Simulation summary

HSE06 gives a Si vacancy near the interface of SiO2 on Si(111) (1.5 Å into the Si from interface 2, at a site bonded to 4 Si, Fermi level at the VBM of Si, against Si) (remark: one site in one model; includes a wider rearrangement of the stack; the carrier is trapped on other atoms nearby; not checked against measurements) a formation energy, charge state -1 of 4.55 eV.
PBE0-D3(BJ) on r²SCAN+rVV10 geometries predicts that one H2 molecule in vitreous ZrSiO₄ (at one cell's bottleneck, in a ring of 5 Zr, 2 Si and 7 O atoms, centred 1.37 Å from the nearest atom of the undisturbed glass, closest contact H to O 1.92 Å) (remark: not checked against measurements; a learned potential made the glass; bonds of the glass change) has an energy barrier for permeation from the gas phase to the highest saddle point on the most favourable path through the glass of 0.83 eV and an activation energy for diffusion, from the most stable site to the top of the easiest path through the glass of 0.99 eV.
harmonic transition-state theory on r²SCAN+rVV10//rev-vdW-DF2 gives the reaction Ru(dmbd)(CO)3* → Ru(CH3C(CH)C(CH2)CH3)(CO)3* + H* on Ru(10-15) precovered with 11.8 H per nm² (1.69 nm² cell, dmbd: 2,3-dimethylbutadiene) (remark: the same calculation in rev-vdW-DF2 missed its lab check on clean surfaces' barriers; an adsorbed state may be short-lived; it may split as it lands; may be too fast, as any rise to the separated fragments isn't counted) a log₁₀ of the forward rate constant kf (s⁻¹) at 200 °C of 4.3, a log₁₀ of the forward rate constant kf (s⁻¹) at 300 °C of 5.6 and a log₁₀ of the forward rate constant kf (s⁻¹) at 400 °C of 6.6.
r²SCAN+rVV10 predicts that the band of the Si-O stretch of OH bonded to Hf and Si (mixed with the torsion of OH bonded to Si; 2 modes per cell) at the reacting site before the step Hf-O-H* + SiCl4 → Hf-O-SiCl3* + HCl (earlier: HfCl4 binds at O-H and loses Cl as HCl, then H2O replaces the grafted group's Cl with OH, releasing HCl (three times)) on α-cristobalite SiO2(101) with 4.9 single silanols per nm² (1.6 nm² cell) (remark: not checked against measurements) has an infrared intensity per cell for polarization perpendicular to the surface of 35 km/mol.
DD-PBE0 on HSE06 geometries predicts that an Al–W defect pair (Al_Hf–W_Hf) in baddeleyite-type hafnium dioxide (charge 0, spin 1/2, about C1 symmetry, nucleus: O with 1 W at 1.93 Å and 2 Hf at 2.16 Å, 1.93 Å from the atom with the most spin) (remark: the sign means little, as η is near 1) has a CQ(¹⁷O) of -2.44 MHz.
LAK on r²SCAN geometries predicts that a Ga atom (neighbours O at 1.82, 1.82, 1.84 and 1.93 Å; nearest metal Ga at 3.27 Å; 2.44 Å from the defect) at interstitial H (charge +1; as a hydroxyl; nearest metals Ga at 2.4 Å, Ga at 2.7 Å, Ga at 2.7 Å, Ga at 3.4 Å and In at 3.5 Å) in a-InGaZnO (In:Ga:Zn = 2:3:1) (remark: such values missed their lab check; a learned potential made the glass) has a NQCC C_Q for Ga-71 of 16.6 MHz and a quadrupolar asymmetry of 0.44.
LAK with a full core hole on r²SCAN geometries gives an O atom (neighbours Zn at 1.94 Å (which has 4 O), Zn at 2.01 Å (4 O), Zn at 2.06 Å (4 O), In at 2.17 Å (6 O)) in a-InGaZnO (In:Ga:Zn = 1:3:2) (defect-free, quenched sample 8, 1 eV broadening, energy scale calibrated to ZnO's measured peak) (remark: such values missed their lab check; a learned potential made the glass) an onset energy of the oxygen K-edge NEXAFS spectrum at the 0.25 Mb level of 532.03 eV, an E_centroid (O K-edge XAS, 528–548 eV) of 538.34 eV, an E_peak (O K-edge XAS, peak 1 of 2) of 533.7 eV and an O K-edge absorption peak energy (2nd of 2 peaks) of 538.1 eV.
RPBE on rescaled r²SCAN geometries gives an unsupported Ø 0.43 nm nanowire with [110] axial orientation, made of Mo₃Si (trimolybdenum silicide) (Pm-3n) (7 atoms per repeat, as Mo5Si2) (remark: functionals differ widely on its moments) a maximum magnetic moment per atomic site of 0.29 Bohr magnetons, a lowest site magnetic moment (largest moment taken as positive) of -0.26 Bohr magnetons and a net magnetic moment per 7-atom cell (sum of atomic moments) of 0.00 Bohr magnetons.
r²SCAN+rVV10 predicts that the reaction Ni(DME)* + 2 Cl* → NiCl2(DME)(g) (DME = 1,2-dimethoxyethane) at the added Ni atom (originally bonded to 4 Cl) on NiCl₂(10-14) with one added NiCl₂ unit (1.44 nm² cell) (remark: not checked against measurements) has a desorption energy of the volatile etch product of 1.74 eV.
r²SCAN predicts that WC (P-6m2) (WC-type structure, under a constant hydrostatic tension of 2 GPa, in tension along [2-1-10], other stresses relaxed, stress and strain counted from the hydrostatic state) has a stiffness of the softest long-wavelength acoustic mode at a tensile strain of 20% of 49.5 GPa.
LAK ΔSCF on r²SCAN geometries predicts that an In atom (neighbours O at 2.13, 2.13, 2.18, 2.19, 2.20 and 2.29 Å; nearest metal In at 3.08 Å) in amorphous-phase In₂O₃ (defect-free, quenched sample 7) (remark: not checked against measurements; a learned potential made the glass) has an In 3d XPS binding energy shift vs. the mean over In atoms in the defect-free film of 0.09 eV.
binary-encounter-Bethe (BEB) theory on G0W0 levels//ωB97X-D3(BJ) gives gaseous Co(MeCp)H (name: hydrido(methylcyclopentadienyl)cobalt) (remark: not checked against measurements) a Maxwellian EII rate coefficient at kT_e = 2 eV of 6.6e-16 m³/s, a Maxwellian EII rate coefficient at kT_e = 3 eV of 4.5e-15 m³/s, a Maxwellian EII rate coefficient at kT_e = 5 eV of 2.6e-14 m³/s and a Maxwellian EII rate coefficient at kT_e = 10 eV of 1.3e-13 m³/s.
RPBE on rescaled r²SCAN geometries predicts that an unsupported 0.83-nm-thick nanosheet with (101) faces, made of Al₃Zr (zirconium trialuminide) (I4/mmm) (D023 structure, 17 atomic layers, both faces Al-terminated and cut 0.49 Å above the next Al layer, 300 K, current along [1-1-1]) (remark: not checked against measurements) has a ballistic Landauer conductance per unit width at μ − EF = -0.2 eV of 3.77 G₀/nm, a ballistic Landauer conductance per unit width at μ − EF = -0.1 eV of 3.36 G₀/nm, a ballistic Landauer conductance per unit width at μ − EF = +0.1 eV of 3.42 G₀/nm and a ballistic Landauer conductance per unit width at μ − EF = +0.2 eV of 3.75 G₀/nm.
PBE0-D3(BJ)/SMD//B3LYP-D4 with no outer waters gives the displacement of 2 H₂O from aqueous [Ir(H₂O)₆]³⁺ by one C₂H₇NO to form [Ir(C₂H₇NO)(H₂O)₄]³⁺ (ligand, in any protonation state: ethanolamine) (remark: the same calculation in ωB97M-V/SMD missed its lab check; the method's mean absolute error on like measurements is 10.0 log units) a log10 of the stability constant at 25 °C of 19.5.
LAK on r²SCAN geometries gives a Zn atom (bonded to 4 O; 3.78 Å from the defect) at an O vacancy (charge +2; the missing O was bonded to 4 Zn; nearest metals Zn at 1.9 Å, Zn at 1.9 Å, Zn at 2.1 Å, Zn at 2.3 Å and Zn at 3.4 Å) in non-crystalline In-Zn oxide of metal composition In:Zn = 1:5 (remark: such values missed their lab check; a learned potential made the glass; includes a lasting rearrangement of the glass) an electric quadrupole interaction constant C_Q(⁶⁷Zn) of 20.3 MHz.
r²SCAN+rVV10 gives c-CeO₂(110) (fluorite, Fm-3m, free-standing slab, 8 cation layers) (with 1 × (3 O replaced by 2 N) on each face per 42 Å² cell) (remark: not checked against measurements) a cation sublattice layer spacing L1–L2 (L1 at the surface, both faces averaged) of 1.782 Å, a cation sublattice layer spacing L2–L3 (L1 at the surface, both faces averaged) of 1.908 Å, a cation sublattice layer spacing L3–L4 (L1 at the surface, both faces averaged) of 1.928 Å and a cation sublattice layer spacing L4–L5 (L1 at the surface, both faces averaged) of 1.912 Å.
HSE06 ΔSCF on r²SCAN+rVV10 geometries gives a Cl atom (bonded to Si; 3.8 Å above the adsorbate-free surface's top heavy atom) of intact adsorbed SiCl4 on pristine (-111) facet of m-ZrO₂ (coverage 0.75 per nm²) (remark: not checked against measurements; at best metastable, as a reacted form is lower) a Cl 2p3/2 binding energy shift relative to Cl bonded to Si in gas-phase SiCl₄ of -3.08 eV.
DD-PBE0 on HSE06 geometries predicts that Ge on Si's site next to S on Si's site in diamond cubic Si (Fd-3m) (charge +1, spin 1/2, about C3v symmetry, nucleus: Si with 4 Si at 2.35 to 2.36 Å, 3.87 Å from the atom with the most spin, mean of 6 alike) (remark: the isotropic part lacks core polarization) has a ²⁹Si isotropic hyperfine coupling constant of -5.49 MHz and an anisotropic part b of the silicon-29 hyperfine interaction (where A∥ = a + 2b) of -0.53 MHz.
r²SCAN+rVV10 gives Pt replacing Al in zinc-blende aluminium antimonide a nearest-neighbour Pt–Sb distance, charge state +1 of 2.58 Å, a Pt displacement from the ideal lattice site, charge state +1 of 0.18 Å, a nearest-neighbour Pt–Sb distance, charge state -2 of 2.58 Å and a Pt displacement from the ideal lattice site, charge state -2 of 0.06 Å.
r²SCAN gives a Zn atom (bonded to 4 O at 1.90 to 2.08 Å) in a-InGaZnO (In:Ga:Zn = 2:1:3) (defect-free, quenched sample 3) (remark: such values missed their lab check; a learned potential made the glass; the sign means little, as η is near 1) an electric quadrupole interaction constant C_Q(⁶⁷Zn) of 17.3 MHz and a quadrupolar asymmetry of 0.97.
r²SCAN+rVV10 predicts that the band of the Co-O stretch of O bonded to three Co and Mo (mixed with the Mo-O stretch of O bonded to three Co and Mo; one mode per cell) at the reacting site after the step MoOCl4 → MoOCl3* + Cl* on uncovered (0001) face of cobalt (0.8 nm² cell) (remark: not checked against measurements; the product may have lower forms) has an infrared intensity per cell for polarization perpendicular to the surface of 0.8 km/mol.
PBEsol ΔSCF on r²SCAN+rVV10 geometries gives a Ti atom (in C9H24N3Ti; bonded to 3 N, and to 2 Si and Ti of the surface) of reacted Ti(NEtMe)4 (split into C9H24N3Ti (on Si and Ti) and C3H8N (on Ti)) on clean (001) face of TiSi₂ in the C54 structure (coverage 0.64 per nm²) (remark: its lab check passed, but had no case like this; the thin slab distorts; the surface is metastable, as it has a lower form; its calibration, in a metal, may not carry over; other products may be lower; less sure for a transition metal in a compound) a Ti 2p3/2 core-level binding energy relative to EF (calibrated against one experimental peak) of 454.68 eV.
harmonic transition-state theory on RPBE//rev-vdW-DF2 predicts that the reaction Ir(C2H4)2(Cp)* → Ir(C2H4)2* + (Cp)* on Ir(111) precovered with 5.6 NH per nm² (1.61 nm² cell) (remark: the layer rearranges into a lower form than its reference; counts from the reactant's rearranged layer; the search may have missed a lower arrangement of the layer; a lower path, on which other bonds change too, may exist; the saddle is mainly another motion than the bond's breaking; may be too fast, as any rise to the separated fragments isn't counted; the reactant is unbound in this method, so this means little) has a log₁₀ of the forward rate constant kf (s⁻¹) at 200 °C of -13.9, a log₁₀ of the forward rate constant kf (s⁻¹) at 300 °C of -9.3 and a log₁₀ of the forward rate constant kf (s⁻¹) at 400 °C of -6.1.
r²SCAN predicts that an In atom (neighbours O at 2.15, 2.17, 2.19, 2.40 and 2.59 Å; H at 1.71 Å; nearest metal Zn at 3.00 Å; 1.71 Å from the defect) at an O vacancy holding one H (charge -1; as H on metal; the missing O was bonded to 1 In and 2 Ga; nearest metals Ga at 1.7 Å, Ga at 1.8 Å, In at 2.4 Å, Zn at 2.8 Å and Zn at 3.2 Å) in amorphous InGaZnO4 (remark: not checked against measurements; a learned potential made the glass; metals trap two of the electrons, and in HSE06 such forms are almost never as stable as charge +1; without the cell's charged background, about 0.2 eV higher per unit of positive charge; with the core hole its sign may differ) has an In 1s XPS binding energy shift (initial-state approximation) referenced to the mean of all In sites in the defect-free film of -0.06 eV and an initial-state ΔBE(In 1s) vs. the same atom without the defect of -0.09 eV.
PBE0-D3(BJ)/SMD//B3LYP-D4 with no outer waters gives the aqueous conversion of [Zn(C7H4O3)(H2O)4] (octahedral, singlet, ligand bound by 1 carboxyl O and 1 phenolic O) to [Zn(C7H5O3)(OH)(H2O)3] (trigonal bipyramidal, singlet, ligand bound by 1 carboxyl O, protonated at phenolic O) (balanced by liquid water; ligand, in any protonation state: salicylate) (remark: not checked against measurements) a standard free energy change ΔG° at 25 °C of 3.4 kJ mol⁻¹.
RPBE on rescaled r²SCAN geometries gives an unsupported Ø 1.32 nm nanowire with [111] axial orientation, made of CoSi (cobalt monosilicide) (P2₁3) (98 atoms per repeat, as Co49Si49, 300 K, current along the wire) (remark: not checked against measurements) a Sharvin conductance of 3.00 G₀, a ballistic conductance normalised to cross-sectional area of 0.165 ×10¹⁵ S/m², a ballistic G/A as a fraction of the bulk value of 2.15, a σ/σ_bulk (same constant τ) of 1.80 and a majority-spin ballistic conductance fraction G_maj/(G_maj + G_min) of 59 %.
r²SCAN predicts that an O atom (bonded to 3 In; 2.11 Å from the defect) at interstitial H (charge +1; as a hydroxyl; nearest metals Zn at 2.4 Å, In at 2.6 Å, In at 2.7 Å, In at 2.8 Å and In at 3.4 Å) in amorphous In-Ga-Zn oxide (In:Ga:Zn = 3:1:1) (remark: not checked against measurements; a learned potential made the glass; without the cell's charged background, about 0.2 eV higher per unit of positive charge; with the core hole its sign may differ) has an O 1s XPS binding energy shift (initial-state approximation) referenced to the mean of all O sites in the defect-free film of -0.44 eV and an initial-state ΔBE(O 1s) vs. the same atom without the defect of 0.11 eV.
r²SCAN+rVV10 predicts that the reaction Sn-O + NH3 → Sn-NH2 + H-O of one molecule with one Sn-O bond in vitreous SnO₂ (at one 2.04 Å bond picked for a low product, with the attacked Sn bonded to 6 O, and the leaving O to 2 Sn at an angle of 141° to the bond, at the transition state) (remark: a learned potential made the glass; other bonds change too) has a net atomic charge on the attacked Sn (Bader) of 2.52 e, a q_Bader(leaving O) of -1.29 e, a partial charge (Bader) on the molecule's N of -1.43 e and a Bader charge of the transferred hydrogen of 0.63 e.
DD-PBE0 on HSE06 geometries gives Hg replacing Si in zinc-blende Si₀.₅Ge₀.₅ (an ordered alloy, charge +1, spin 3/2, about Td symmetry, nucleus: Si with 4 Ge at 2.40 Å, 7.87 Å from the atom with the most spin, mean of 12 alike) (remark: the ground state is unsure; probably depends on the cell's size; sensitive to the k-mesh; the isotropic part lacks core polarization) a ²⁹Si isotropic hyperfine coupling constant of -1.38 MHz and an anisotropic part b of the silicon-29 hyperfine interaction (where A∥ = a + 2b) of -0.83 MHz.
HSE06+D3(BJ)//r²SCAN+rVV10 gives a single Si adatom on one-layer WSe₂ (remark: not checked against measurements) an adsorption energy relative to the free atom (negative = bound) of -1.382 eV.
r²SCAN gives an In atom (bonded to 5 O; 3.68 Å from the defect) at an O vacancy holding one H (charge +1; as H on metal; the missing O was bonded to 4 Zn; nearest metals Zn at 1.9 Å, Zn at 2.0 Å, Zn at 2.1 Å, Zn at 2.7 Å and Zn at 3.4 Å) in non-crystalline In-Zn oxide of metal composition In:Zn = 1:3 (remark: not checked against measurements; a learned potential made the glass; without the cell's charged background, about 0.2 eV higher per unit of positive charge; with the core hole its sign may differ) an In 1s XPS binding energy shift (initial-state approximation) referenced to the mean of all In sites in the defect-free film of 0.10 eV and an initial-state ΔBE(In 1s) vs. the same atom without the defect of -0.01 eV.
r²SCAN gives Cd on In's site next to interstitial H in zinc-blende InP (F-43m) (charge 0, C3v symmetry, local vibrational mode: the 2nd highest of 3 found about its light atoms, a bend or wag of H across its bond to P, 2-fold degenerate) a harmonic vibrational frequency of 460 1/cm and a harmonic mode frequency ω (64-site supercell, Brillouin zone sampled at one point) of 484 1/cm.